Calculated properties

Crystal & Space group & Case & Theory & Result \\
\hline
Ir$_{4}$Zn$_{3}$Sn & I4/mmm & - & SCAN+rVV10 & heat of formation -0.15 eV atom⁻¹ \\
beta-cesium lead tribromide & - & -3% [001] uniaxial strain, lateral dimensions fixed & B3LYP & calculated E$_{g}$^dir 3.144 eV \\
MnIrZn$_{4}$ & C2/m & uniaxially strained by +0.5% along [100] & PBEsol+DMFT & largest paramagnetic-state d-shell local moment at long times 3.329 μ_B; max. instantaneous d moment 3.479 μ_B \\
CuScSeTe & R3m & uniaxially strained by -3% along [11$\bar{2}$0] & r2SCAN & avg. transverse strain ε$_{T}$ 1.187 % \\